First-principles data

a 6-atom Mg cluster on bare β-Si3N4(0001), lowest form found, unreacted with the surface by DFT-PBEsol (remark: the same calculation in r2SCAN+rVV10 missed its lab check; an atom lies within the surface; the intact adatom is only metastable; the surface is metastable, as it has a lower form; the flat form isn't level) => ΔE for detaching one adatom to infinite separation on the surface -0.74 eV
InP(110)-supported Cu_6 cluster (bare support), putative global minimum, unreacted with the surface by r²SCAN+rVV10 (remark: this method missed its lab check; an atom lies within the surface; may include a change of the surface itself; includes the cost of raising sunken adatoms to the surface; includes a change of depth between the clusters; the intact adatom is only metastable; rests on an intact structure that is metastable against reacting with the surface; the flat form isn't level) => ΔE for detaching one adatom to infinite separation on the surface 0.74 eV